Relaxed structures from a DFT study of the ligand transfer F* + SOCl2 → Cl* + SOFCl, which hands Cl to a top Zr atom (originally bonded to 6 F) on β-ZrF4(-111)

They can include metastable forms and reference structures, such as a clean host or a free molecule. Learned potentials proposed many of the starting structures, and made any amorphous part.

A slab (Cl2F108OSZr27), relaxed in r2SCAN+rVV10 with the first 40 atoms held:
139
Lattice="12.5928 0 0 -5.6259 14.2797 0 0 0 27.5" pbc="T T F"
F 6.562 5.092 6
F 6.148 13.282 6.017
F -0.37 8.184 6.238
F 1.135 10.67 6.421
F 6.27 8.835 6.526
F -0.159 4.394 6.559
F 0.443 13.901 6.705
F 3.51 0.959 6.776
F 0.489 1.557 6.794
F 4.364 11.042 6.801
F -3.847 11.376 6.829
F 8.179 2.036 6.931
F 2.119 6.652 6.933
F -2.265 6.295 7.135
F 5.268 2.695 7.272
Zr 12.093 0.12 7.498
Zr 0.02 9.569 7.461
F -1.667 10.677 7.642
F 10.385 1.208 7.726
Zr 5.885 4.556 7.659
F 4.163 5.598 7.713
Zr 5.387 9.849 7.846
Zr 4.942 0.502 7.925
Zr -1.109 5.087 8.024
F 9.955 3.728 8.215
F 3.912 8.376 8.154
F -2.123 13.208 8.306
F -4.617 13.315 8.34
F 6.993 10.913 8.529
F 7.528 3.866 8.616
F 1.436 8.527 8.563
Zr -3.421 11.593 8.655
F 5.202 13.104 8.728
Zr 8.681 2.07 8.759
F 0.542 6.084 8.799
Zr 2.582 6.747 8.757
F -1.248 8.412 8.835
F 6.688 1.378 8.873
F 6.454 6.139 8.859
F 0.396 10.797 9.154
F -0.285 3.618 9.377
F 6.248 8.614 9.377
F -3.4 9.607 9.391
F 8.811 0.099 9.459
F -0.179 0.941 9.489
F 4.382 10.839 9.511
F 0.047 13.416 9.469
F 4.034 1.552 9.574
F 5.004 3.979 9.563
F 2.635 4.787 9.677
F -1.967 6.068 9.758
F 4.328 6.796 10.075
F 8.284 7.284 10.133
F 10.349 2.162 10.18
F -1.768 11.549 10.191
F 2.139 12.146 10.189
F 1.718 2.488 10.368
Zr -2.415 7.988 10.414
Zr 4.073 12.69 10.375
F -4.289 12.041 10.592
Zr 6.233 7.136 10.736
F 7.935 2.626 10.806
Zr 3.604 3.165 10.757
F 1.898 7.294 10.82
Zr 0.129 11.92 10.839
Zr -0.327 2.307 10.966
F -0.48 7.885 11.147
F 5.953 12.901 11.098
F 6.775 5.143 11.211
F 0.787 9.956 11.448
F 5.574 2.794 11.645
F -0.874 4.247 11.717
F 5.586 8.925 11.673
F -2.543 9.368 11.819
F 0.332 0.519 11.908
F 4.091 11.341 11.948
F -0.499 13.789 11.857
F 3.668 14.055 11.903
F 9.211 4.32 12.131
F -2.529 6.71 12.14
F 3.429 1.719 12.2
F 3.48 4.601 12.152
F 3.091 9.011 12.302
F -3.103 13.618 12.277
F 5.034 6.618 12.438
F 7.479 7.301 12.399
F 10.864 1.89 12.522
Zr 7.274 3.617 12.476
Zr 1.084 8.203 12.506
F 1.436 12.149 12.499
Zr -5.029 12.784 12.477
F 0.905 2.828 12.646
F -0.984 11.419 12.566
F 6.39 11.109 12.914
F -3.737 11.192 13.052
F -0.097 6.506 13.183
Zr -1.75 5.155 13.325
F 8.132 2.004 13.416
F 2.369 6.744 13.417
Zr 4.782 9.809 13.351
Zr 4.07 0.057 13.52
F -0.78 8.872 13.551
F 5.525 13.522 13.6
F 5.537 4.2 13.656
Zr 9.842 0.68 13.855
F 7.777 5.132 13.876
Zr 4.064 5.697 14.044
F 1.447 9.634 14.007
Zr -2.142 10.37 13.992
F 9.139 8.702 14.096
F 5.059 1.526 14.246
F 6.564 8.823 14.151
F 3.388 11.024 14.277
F -4.751 13.222 14.304
F 2.798 13.531 14.309
F 10.13 3.681 14.36
F 2.765 4.001 14.432
F 4.159 8.284 14.426
F 0.2 13.405 14.382
F 2.452 1.129 14.516
F -0.089 4.371 14.464
Zr 7.791 7.19 14.5
F -2.171 12.674 14.476
Zr 1.469 11.775 14.553
F -0.462 1.549 14.681
Zr 1.133 2.701 14.742
F 9.806 6.338 14.651
F 5.887 6.412 14.852
F -0.341 10.969 15.03
O 5.556 10.832 15.377
F 9.717 1.079 15.685
F 3.562 5.969 15.84
F -2.7 10.39 15.797
F 7.897 7.419 16.365
F 1.94 11.898 16.38
F 1.237 2.905 16.611
S 5.479 10.969 16.83
Cl 4.386 9.373 17.513
Cl 7.328 10.467 17.533

A slab (ClF107Zr27), relaxed in r2SCAN+rVV10 with the first 40 atoms held:
135
Lattice="12.5928 0 0 -5.6259 14.2797 0 0 0 27.5" pbc="T T F"
F 6.562 5.092 6
F 6.148 13.282 6.017
F -0.37 8.184 6.238
F 1.135 10.67 6.421
F 6.27 8.835 6.526
F -0.159 4.394 6.559
F 0.443 13.901 6.705
F 3.51 0.959 6.776
F 0.489 1.557 6.794
F 4.364 11.042 6.801
F -3.847 11.376 6.829
F 8.179 2.036 6.931
F 2.119 6.652 6.933
F -2.265 6.295 7.135
F 5.268 2.695 7.272
Zr 12.093 0.12 7.498
Zr 0.02 9.569 7.461
F -1.667 10.677 7.642
F 10.385 1.208 7.726
Zr 5.885 4.556 7.659
F 4.163 5.598 7.713
Zr 5.387 9.849 7.846
Zr 4.942 0.502 7.925
Zr -1.109 5.087 8.024
F 9.955 3.728 8.215
F 3.912 8.376 8.154
F -2.123 13.208 8.306
F -4.617 13.315 8.34
F 6.993 10.913 8.529
F 7.528 3.866 8.616
F 1.436 8.527 8.563
Zr -3.421 11.593 8.655
F 5.202 13.104 8.728
Zr 8.681 2.07 8.759
F 0.542 6.084 8.799
Zr 2.582 6.747 8.757
F -1.248 8.412 8.835
F 6.688 1.378 8.873
F 6.454 6.139 8.859
F 0.396 10.797 9.154
F 6.278 8.593 9.333
F -0.285 3.622 9.378
F -3.405 9.603 9.398
F 8.81 0.095 9.46
F -0.17 0.953 9.476
F 4.398 10.833 9.533
F 0.053 13.415 9.464
F 4.04 1.563 9.569
F 5.016 3.987 9.57
F 2.645 4.789 9.674
F -1.962 6.071 9.757
F 4.332 6.816 10.072
F 8.293 7.265 10.134
F 10.354 2.156 10.177
F -1.765 11.546 10.172
F 2.147 12.142 10.178
F 1.726 2.5 10.377
Zr -2.417 7.991 10.415
Zr 4.073 12.692 10.381
F -4.274 12.041 10.611
Zr 6.247 7.141 10.719
F 7.938 2.64 10.807
Zr 3.617 3.17 10.765
F 1.871 7.262 10.808
Zr 0.131 11.92 10.833
Zr -0.32 2.309 10.963
F -0.483 7.874 11.144
F 5.955 12.769 11.115
F 6.803 5.167 11.225
F 0.79 9.946 11.436
F 5.642 8.986 11.597
F 5.589 2.81 11.655
F -0.845 4.258 11.727
F -2.521 9.366 11.828
F -0.491 13.797 11.845
F 0.294 0.481 11.872
F 3.734 14.074 11.893
F 4.012 11.327 11.989
F 9.232 4.306 12.13
F 3.516 4.628 12.137
F -2.543 6.71 12.133
F 3.455 1.715 12.194
F 3.119 8.945 12.19
F -3.106 13.622 12.309
F 5.051 6.668 12.42
F 7.465 7.4 12.406
F 10.871 1.942 12.521
Zr 7.285 3.627 12.487
Zr 1.074 8.191 12.489
F -1.005 11.434 12.528
F 1.443 12.138 12.488
Zr 7.555 12.767 12.514
F 0.911 2.777 12.656
F 6.293 11.142 13.11
F -3.758 11.18 13.081
F -0.124 6.522 13.195
Zr -1.761 5.157 13.328
Zr 4.73 9.732 13.264
F 8.16 2.011 13.412
F 2.331 6.721 13.387
Zr 4.101 0.045 13.523
F -0.716 8.902 13.554
F 5.58 13.563 13.582
F 5.545 4.235 13.657
F 7.786 5.188 13.838
Zr 9.904 0.72 13.872
F 1.593 9.681 13.935
Zr 4.066 5.738 14.037
Zr -2.105 10.398 14.002
F 9.119 8.756 14.101
F 5.093 1.518 14.231
F 6.462 8.899 14.224
F -4.715 13.258 14.316
F 2.893 13.495 14.273
F 10.109 3.706 14.388
F 2.733 4.017 14.387
F -0.091 4.355 14.433
F 4.104 8.179 14.351
F 0.262 13.393 14.356
F 2.475 1.147 14.504
Zr 7.788 7.241 14.505
F 3.645 10.969 14.486
F -2.132 12.647 14.479
F 9.8 6.375 14.638
Zr 1.593 11.784 14.552
F -0.484 1.567 14.663
Zr 1.144 2.701 14.749
F 5.9 6.439 14.843
F -0.24 10.978 14.951
F 9.694 1.112 15.689
F 3.579 5.925 15.838
F -2.589 10.375 15.817
F 7.901 7.471 16.359
F 1.904 11.967 16.392
Cl 1.257 2.932 17.064

A slab (Cl2F108OSZr27), relaxed in r2SCAN+rVV10 with the first 40 atoms held:
139
Lattice="12.5928 0 0 -5.6259 14.2797 0 0 0 27.5" pbc="T T F"
F 6.562 5.092 6
F 6.148 13.282 6.017
F -0.37 8.184 6.238
F 1.135 10.67 6.421
F 6.27 8.835 6.526
F -0.159 4.394 6.559
F 0.443 13.901 6.705
F 3.51 0.959 6.776
F 0.489 1.557 6.794
F 4.364 11.042 6.801
F -3.847 11.376 6.829
F 8.179 2.036 6.931
F 2.119 6.652 6.933
F -2.265 6.295 7.135
F 5.268 2.695 7.272
Zr 12.093 0.12 7.498
Zr 0.02 9.569 7.461
F -1.667 10.677 7.642
F 10.385 1.208 7.726
Zr 5.885 4.556 7.659
F 4.163 5.598 7.713
Zr 5.387 9.849 7.846
Zr 4.942 0.502 7.925
Zr -1.109 5.087 8.024
F 9.955 3.728 8.215
F 3.912 8.376 8.154
F -2.123 13.208 8.306
F -4.617 13.315 8.34
F 6.993 10.913 8.529
F 7.528 3.866 8.616
F 1.436 8.527 8.563
Zr -3.421 11.593 8.655
F 5.202 13.104 8.728
Zr 8.681 2.07 8.759
F 0.542 6.084 8.799
Zr 2.582 6.747 8.757
F -1.248 8.412 8.835
F 6.688 1.378 8.873
F 6.454 6.139 8.859
F 0.396 10.797 9.154
F -0.285 3.615 9.371
F 6.243 8.624 9.388
F -3.4 9.608 9.391
F 8.814 0.097 9.464
F -0.18 0.941 9.487
F 4.375 10.835 9.504
F 0.052 13.412 9.465
F 4.035 1.558 9.572
F 5.004 3.986 9.563
F 2.633 4.791 9.675
F -1.966 6.068 9.758
F 4.329 6.803 10.074
F 8.286 7.287 10.123
F 10.35 2.163 10.183
F -1.77 11.55 10.187
F 2.141 12.14 10.193
F 1.718 2.492 10.366
Zr -2.415 7.987 10.414
Zr 4.073 12.679 10.377
F -4.29 12.037 10.593
Zr 6.237 7.139 10.737
F 7.933 2.619 10.801
Zr 3.604 3.174 10.758
F 1.897 7.3 10.823
Zr 0.129 11.92 10.838
Zr -0.326 2.309 10.964
F -0.482 7.885 11.147
F 5.961 12.862 11.098
F 6.795 5.143 11.201
F 0.786 9.956 11.453
F 5.573 2.795 11.639
F -0.861 4.249 11.711
F 5.6 8.938 11.698
F -2.544 9.37 11.817
F -0.504 13.791 11.847
F 0.327 0.511 11.895
F 4.109 11.319 11.947
F 3.678 14.043 11.903
F 9.223 4.303 12.121
F 3.49 4.611 12.146
F -2.533 6.704 12.138
F 3.428 1.723 12.198
F 3.087 9.009 12.325
F -3.107 13.625 12.271
F 5.057 6.611 12.423
F 7.494 7.302 12.392
F 10.87 1.888 12.527
Zr 7.273 3.617 12.469
Zr 1.077 8.2 12.512
F 1.427 12.151 12.5
Zr -5.027 12.79 12.465
F 0.905 2.816 12.646
F -0.996 11.421 12.558
F 6.365 11.142 13.036
F -3.752 11.189 13.035
F -0.107 6.508 13.181
Zr -1.75 5.144 13.319
F 8.133 2.001 13.407
F 2.35 6.731 13.417
Zr 4.775 9.788 13.384
Zr 4.077 0.068 13.512
F 5.545 4.219 13.642
F -0.783 8.875 13.551
F 5.541 13.541 13.591
Zr 9.836 0.68 13.857
F 7.802 5.124 13.864
F 1.444 9.634 14.021
Zr -2.149 10.377 13.983
Zr 4.074 5.73 14.051
F 9.16 8.693 14.092
F 6.592 8.817 14.146
F 5.09 1.531 14.219
F 3.393 11.033 14.277
F -4.74 13.228 14.299
F 2.799 13.531 14.308
F 10.132 3.675 14.361
F 2.768 4.021 14.421
F 4.182 8.174 14.383
F 0.195 13.401 14.375
F 2.472 1.14 14.521
F -0.087 4.373 14.457
Zr 7.817 7.173 14.494
F -2.175 12.683 14.457
Zr 1.463 11.77 14.56
F -0.437 1.556 14.695
Zr 1.149 2.716 14.745
F 9.827 6.331 14.655
F 5.925 6.399 14.856
F -0.368 10.962 15.029
O 5.4 10.564 15.545
F 9.712 1.108 15.681
F -2.823 10.464 15.753
F 3.601 5.942 15.858
S 6.599 11.205 16.105
F 7.936 7.429 16.353
F 1.866 11.941 16.388
F 1.249 2.918 16.614
Cl 5.913 12.96 16.921
Cl 7.007 10.175 17.813

A slab (Cl2F108OSZr27), relaxed in r2SCAN+rVV10 with the first 40 atoms held:
139
Lattice="12.5928 0 0 -5.6259 14.2797 0 0 0 27.5" pbc="T T F"
F 6.562 5.092 6
F 6.148 13.282 6.017
F -0.37 8.184 6.238
F 1.135 10.67 6.421
F 6.27 8.835 6.526
F -0.159 4.394 6.559
F 0.443 13.901 6.705
F 3.51 0.959 6.776
F 0.489 1.557 6.794
F 4.364 11.042 6.801
F -3.847 11.376 6.829
F 8.179 2.036 6.931
F 2.119 6.652 6.933
F -2.265 6.295 7.135
F 5.268 2.695 7.272
Zr 12.093 0.12 7.498
Zr 0.02 9.569 7.461
F -1.667 10.677 7.642
F 10.385 1.208 7.726
Zr 5.885 4.556 7.659
F 4.163 5.598 7.713
Zr 5.387 9.849 7.846
Zr 4.942 0.502 7.925
Zr -1.109 5.087 8.024
F 9.955 3.728 8.215
F 3.912 8.376 8.154
F -2.123 13.208 8.306
F -4.617 13.315 8.34
F 6.993 10.913 8.529
F 7.528 3.866 8.616
F 1.436 8.527 8.563
Zr -3.421 11.593 8.655
F 5.202 13.104 8.728
Zr 8.681 2.07 8.759
F 0.542 6.084 8.799
Zr 2.582 6.747 8.757
F -1.248 8.412 8.835
F 6.688 1.378 8.873
F 6.454 6.139 8.859
F 0.396 10.797 9.154
F -0.285 3.617 9.375
F 6.251 8.614 9.374
F -3.401 9.607 9.391
F 8.812 0.099 9.46
F -0.178 0.941 9.488
F 4.382 10.839 9.51
F 0.047 13.416 9.469
F 4.036 1.555 9.574
F 5.004 3.982 9.564
F 2.635 4.788 9.678
F -1.965 6.068 9.758
F 4.329 6.798 10.074
F 8.287 7.281 10.127
F 10.35 2.162 10.18
F -1.768 11.549 10.19
F 2.139 12.146 10.191
F 1.72 2.489 10.367
Zr -2.415 7.988 10.414
Zr 4.074 12.689 10.375
F -4.289 12.042 10.593
Zr 6.237 7.135 10.733
F 7.934 2.624 10.806
Zr 3.605 3.168 10.76
F 1.897 7.295 10.819
Zr 0.129 11.92 10.839
Zr -0.324 2.307 10.965
F -0.481 7.882 11.146
F 5.953 12.898 11.099
F 6.784 5.142 11.207
F 0.784 9.954 11.447
F 5.574 2.796 11.646
F -0.871 4.247 11.716
F 5.587 8.925 11.668
F -2.543 9.368 11.817
F 0.334 0.518 11.907
F 4.093 11.337 11.949
F -0.497 13.789 11.858
F 3.667 14.053 11.904
F 9.215 4.314 12.129
F -2.531 6.707 12.139
F 3.431 1.719 12.2
F 3.485 4.605 12.152
F 3.089 9.013 12.3
F -3.102 13.618 12.281
F 5.046 6.615 12.433
F 7.486 7.305 12.393
F 10.867 1.889 12.521
Zr 7.273 3.618 12.476
Zr 1.08 8.202 12.505
F 1.436 12.144 12.5
Zr -5.03 12.785 12.48
F 0.908 2.829 12.645
F -0.986 11.42 12.565
F 6.384 11.109 12.924
F -3.739 11.191 13.051
F -0.103 6.507 13.183
Zr -1.751 5.151 13.324
Zr 4.782 9.802 13.347
F 8.133 2.004 13.416
F 2.36 6.74 13.412
Zr 4.073 0.058 13.52
F -0.782 8.875 13.55
F 5.53 13.526 13.596
F 5.539 4.211 13.655
Zr 9.843 0.679 13.853
F 7.785 5.134 13.871
Zr 4.068 5.716 14.048
F 1.448 9.631 14.008
Zr -2.143 10.373 13.993
F 9.141 8.704 14.095
F 6.564 8.817 14.141
F 5.071 1.526 14.238
F 3.392 11.014 14.279
F -4.749 13.221 14.306
F 2.802 13.525 14.307
F 10.132 3.675 14.359
F 2.767 4.015 14.434
F 4.165 8.242 14.396
F 0.202 13.402 14.384
F 2.46 1.134 14.519
F -0.089 4.373 14.462
Zr 7.799 7.19 14.496
F -2.169 12.673 14.476
Zr 1.471 11.771 14.553
F -0.451 1.553 14.681
Zr 1.14 2.708 14.741
F 9.812 6.338 14.653
F 5.9 6.409 14.858
F -0.34 10.968 15.03
O 5.548 10.789 15.389
F 9.721 1.075 15.684
F 3.572 5.977 15.846
F -2.703 10.393 15.798
F 7.902 7.431 16.359
F 1.944 11.89 16.381
F 1.237 2.913 16.611
S 5.462 10.882 16.845
Cl 4.441 9.22 17.477
Cl 7.33 10.444 17.537

A slab (Cl2F108OSZr27), relaxed in r2SCAN+rVV10 with the first 40 atoms held:
139
Lattice="12.5928 0 0 -5.6259 14.2797 0 0 0 27.5" pbc="T T F"
F 6.562 5.092 6
F 6.148 13.282 6.017
F -0.37 8.184 6.238
F 1.135 10.67 6.421
F 6.27 8.835 6.526
F -0.159 4.394 6.559
F 0.443 13.901 6.705
F 3.51 0.959 6.776
F 0.489 1.557 6.794
F 4.364 11.042 6.801
F -3.847 11.376 6.829
F 8.179 2.036 6.931
F 2.119 6.652 6.933
F -2.265 6.295 7.135
F 5.268 2.695 7.272
Zr 12.093 0.12 7.498
Zr 0.02 9.569 7.461
F -1.667 10.677 7.642
F 10.385 1.208 7.726
Zr 5.885 4.556 7.659
F 4.163 5.598 7.713
Zr 5.387 9.849 7.846
Zr 4.942 0.502 7.925
Zr -1.109 5.087 8.024
F 9.955 3.728 8.215
F 3.912 8.376 8.154
F -2.123 13.208 8.306
F -4.617 13.315 8.34
F 6.993 10.913 8.529
F 7.528 3.866 8.616
F 1.436 8.527 8.563
Zr -3.421 11.593 8.655
F 5.202 13.104 8.728
Zr 8.681 2.07 8.759
F 0.542 6.084 8.799
Zr 2.582 6.747 8.757
F -1.248 8.412 8.835
F 6.688 1.378 8.873
F 6.454 6.139 8.859
F 0.396 10.797 9.154
F -0.285 3.615 9.37
F 6.242 8.624 9.389
F -3.4 9.608 9.393
F 8.814 0.097 9.463
F -0.18 0.94 9.487
F 4.376 10.835 9.503
F 0.051 13.413 9.465
F 4.035 1.558 9.573
F 5.004 3.986 9.563
F 2.634 4.791 9.676
F -1.967 6.068 9.758
F 4.329 6.803 10.074
F 8.285 7.288 10.126
F 10.35 2.165 10.18
F -1.77 11.55 10.187
F 2.141 12.141 10.193
F 1.719 2.492 10.367
Zr -2.414 7.987 10.415
Zr 4.073 12.681 10.378
F -4.289 12.037 10.594
Zr 6.236 7.138 10.738
F 7.933 2.62 10.802
Zr 3.604 3.173 10.759
F 1.897 7.3 10.823
Zr 0.129 11.92 10.838
Zr -0.326 2.308 10.963
F -0.482 7.885 11.147
F 5.963 12.861 11.098
F 6.793 5.143 11.202
F 0.785 9.956 11.454
F 5.573 2.795 11.641
F -0.862 4.249 11.709
F 5.601 8.936 11.7
F -2.542 9.371 11.818
F -0.503 13.791 11.847
F 0.328 0.51 11.896
F 4.11 11.318 11.945
F 3.681 14.043 11.903
F 9.221 4.307 12.121
F 3.486 4.608 12.15
F -2.533 6.705 12.139
F 3.428 1.722 12.198
F 3.086 9.008 12.323
F -3.107 13.623 12.271
F 5.054 6.609 12.424
F 7.493 7.297 12.395
F 10.869 1.887 12.521
Zr 7.273 3.616 12.471
Zr 1.077 8.201 12.512
F 1.428 12.151 12.5
Zr -5.026 12.789 12.466
F 0.903 2.816 12.646
F -0.996 11.422 12.557
F 6.365 11.142 13.038
F -3.752 11.187 13.036
F -0.108 6.505 13.18
Zr -1.75 5.143 13.319
F 8.134 2.002 13.407
F 2.35 6.731 13.418
Zr 4.774 9.789 13.384
Zr 4.076 0.067 13.513
F 5.542 4.217 13.645
F -0.779 8.875 13.551
F 5.539 13.541 13.592
Zr 9.841 0.685 13.861
F 7.801 5.12 13.869
F 1.447 9.636 14.02
Zr -2.148 10.375 13.982
Zr 4.073 5.728 14.052
F 9.164 8.689 14.091
F 6.595 8.817 14.145
F 5.084 1.529 14.226
F 3.394 11.038 14.272
F -4.741 13.226 14.301
F 2.801 13.537 14.308
F 10.135 3.666 14.353
F 2.761 4.019 14.427
F 4.181 8.178 14.383
F 0.195 13.402 14.375
F 2.467 1.138 14.518
F -0.089 4.372 14.459
Zr 7.816 7.173 14.495
F -2.175 12.683 14.459
Zr 1.465 11.773 14.56
F -0.448 1.553 14.688
Zr 1.144 2.711 14.744
F 9.825 6.326 14.657
F 5.923 6.399 14.855
F -0.366 10.963 15.027
O 5.392 10.555 15.545
F 9.711 1.111 15.685
F -2.819 10.461 15.753
F 3.6 5.943 15.858
S 6.587 11.189 16.122
F 7.93 7.439 16.353
F 1.873 11.941 16.387
F 1.238 2.904 16.615
Cl 5.908 12.96 16.905
Cl 6.944 10.174 17.85

A slab (ClF107Zr27), relaxed in r2SCAN+rVV10 with the first 40 atoms held:
135
Lattice="12.5928 0 0 -5.6259 14.2797 0 0 0 27.5" pbc="T T F"
F 6.562 5.092 6
F 6.148 13.282 6.017
F -0.37 8.184 6.238
F 1.135 10.67 6.421
F 6.27 8.835 6.526
F -0.159 4.394 6.559
F 0.443 13.901 6.705
F 3.51 0.959 6.776
F 0.489 1.557 6.794
F 4.364 11.042 6.801
F -3.847 11.376 6.829
F 8.179 2.036 6.931
F 2.119 6.652 6.933
F -2.265 6.295 7.135
F 5.268 2.695 7.272
Zr 12.093 0.12 7.498
Zr 0.02 9.569 7.461
F -1.667 10.677 7.642
F 10.385 1.208 7.726
Zr 5.885 4.556 7.659
F 4.163 5.598 7.713
Zr 5.387 9.849 7.846
Zr 4.942 0.502 7.925
Zr -1.109 5.087 8.024
F 9.955 3.728 8.215
F 3.912 8.376 8.154
F -2.123 13.208 8.306
F -4.617 13.315 8.34
F 6.993 10.913 8.529
F 7.528 3.866 8.616
F 1.436 8.527 8.563
Zr -3.421 11.593 8.655
F 5.202 13.104 8.728
Zr 8.681 2.07 8.759
F 0.542 6.084 8.799
Zr 2.582 6.747 8.757
F -1.248 8.412 8.835
F 6.688 1.378 8.873
F 6.454 6.139 8.859
F 0.396 10.797 9.154
F 6.301 8.598 9.314
F 8.806 0.087 9.446
F -0.327 3.633 9.423
F -3.408 9.6 9.391
F -0.152 0.994 9.467
F 4.38 10.83 9.529
F 0.044 13.416 9.471
F 4.008 1.579 9.558
F 5.025 3.992 9.568
F 2.65 4.787 9.657
F -1.963 6.06 9.758
F 4.339 6.825 10.072
F 8.303 7.251 10.107
F 10.344 2.121 10.23
F -1.772 11.54 10.171
F 2.135 12.142 10.191
Zr -2.418 7.981 10.41
Zr 4.063 12.685 10.372
F 1.699 2.567 10.482
F -4.276 12.053 10.608
Zr 6.262 7.154 10.703
F 7.939 2.67 10.773
Zr 3.629 3.184 10.773
F 1.874 7.26 10.804
Zr 0.12 11.913 10.837
Zr -0.341 2.299 11.009
F -0.489 7.829 11.143
F 5.939 12.747 11.101
F 6.835 5.185 11.206
F 0.756 9.922 11.431
F 5.598 2.819 11.644
F 5.626 9.002 11.563
F 0.263 0.451 11.846
F -0.8 4.243 11.791
F -2.519 9.362 11.808
F -0.491 13.791 11.853
F 3.684 14.081 11.881
F 4.004 11.33 11.996
F 9.273 4.269 12.147
F 3.566 4.68 12.098
F -2.549 6.693 12.137
F 3.466 1.737 12.213
F 3.1 8.955 12.198
F -3.12 13.649 12.332
F 5.101 6.694 12.411
F 7.485 7.448 12.382
Zr 7.294 3.646 12.468
Zr 1.056 8.173 12.485
F -1.022 11.436 12.533
F 1.418 12.078 12.497
Zr 7.54 12.761 12.511
F 10.882 1.912 12.627
F 0.849 2.662 12.783
F 6.291 11.123 13.094
F -3.761 11.184 13.056
F -0.126 6.527 13.229
Zr 4.731 9.723 13.247
F 8.127 1.992 13.322
Zr -1.759 5.164 13.36
F 2.327 6.708 13.366
Zr 4.108 0.045 13.534
F -0.745 8.901 13.539
F 5.533 13.523 13.545
F 5.579 4.269 13.631
F 7.821 5.225 13.799
Zr 9.793 0.649 13.862
Zr 4.102 5.8 14.029
F 1.559 9.629 13.959
Zr -2.123 10.402 14.004
F 9.109 8.776 14.071
F 5.159 1.499 14.198
F 6.45 8.898 14.215
F 2.886 13.338 14.222
F 2.845 4.055 14.325
F 4.118 8.119 14.315
F -4.734 13.231 14.315
F 0.256 13.349 14.367
F 10.096 3.774 14.462
F -0.052 4.369 14.481
Zr 7.805 7.256 14.491
F 3.627 10.881 14.503
F -2.142 12.649 14.484
F 2.547 1.183 14.569
Zr 1.562 11.716 14.565
F 9.819 6.421 14.651
Zr 1.281 2.803 14.83
F 5.936 6.441 14.864
F -0.278 10.941 14.979
Cl 11.976 1.37 15.417
F 9.168 1.105 15.579
F 3.587 5.948 15.829
F -2.647 10.387 15.809
F 7.922 7.519 16.34
F 1.895 11.9 16.401
F 1.616 3.188 16.637
